Calculated properties

HSE06 gives Ag on Te's site in alpha-TeO2 [P41212] (with the pure elements as reservoirs) (remark: not checked against measurements) a ΔH_f (E_F = E_VBM + E_g/2) of 2.60 eV, a q minimizing the formation energy E_f(q) at E_F = E_g/2 above the VBM of -3 e, a defect formation energy of the +1 charge state for E_F at the valence band edge of 3.42 eV, a defect formation energy of the -2 charge state for E_F at the valence band edge of 6.99 eV and a defect formation energy of the -3 charge state for E_F at the valence band edge of 8.90 eV.
HSE06 predicts that vanadium substituting for cadmium in wurtzite CdSe (with the pure elements as reservoirs) (remark: a hybrid suits this metal reservoir poorly; not checked against measurements) has a ΔH_f (E_F = E_VBM + E_g/2) of -0.83 eV, a q minimizing the formation energy E_f(q) at E_F = E_g/2 above the VBM of 1 e, a defect formation energy of the +1 charge state for E_F at the valence band edge of -1.63 eV and a defect formation energy of the 0 charge state for E_F at the valence band edge of -0.36 eV.
HSE06 predicts that interstitial Mo in Al7BN8 [Cm] (an ordered alloy, with the pure elements as reservoirs) (remark: a lower state may be missing; a hybrid suits this metal reservoir poorly; not checked against measurements) has a ΔH_f (E_F = E_VBM + E_g/2) of 4.28 eV, a q minimizing the formation energy E_f(q) at E_F = E_g/2 above the VBM of 0.00 e, a defect formation energy of the +4 charge state for E_F at the valence band edge of -2.05 eV, a defect formation energy of the +3 charge state for E_F at the valence band edge of -0.91 eV, a defect formation energy of the +2 charge state for E_F at the valence band edge of 0.40 eV and a defect formation energy of the +1 charge state for E_F at the valence band edge of 2.00 eV.
r²SCAN with HSE06 band edges gives interstitial phosphorus in C-type La2O3 (with the pure elements as reservoirs) (remark: a lower state may be missing; not checked against measurements) a ΔH_f (E_F = E_VBM + E_g/2) of 0.43 eV and a q minimizing the formation energy E_f(q) at E_F = E_g/2 above the VBM of 3 e.